## WPt12 (space group Im-3), (001) surface, 7.4 Å film
GAM results
computed band-gap energy: 0.00 eV